DFT results

At the r2SCAN level, rhombohedral Nb₄Hg (space group R3̄m, rhombohedral) shows a magnetic moment of 0.00 μ_B/atom.
At the r2SCAN level, orthorhombic LiPt₄Zn₃ (space group Pmmm, orthorhombic) shows a magnetic moment of 0.00 μ_B/atom.
At the PBE0 level, ZnF2 (space group P3221) shows a magnetic moment of 0.00 μ_B/atom.
According to r2SCAN, cubic LiSr₂Mg (space group Pm3̄m, cubic) has a magnetic moment of 0.00 μ_B/atom.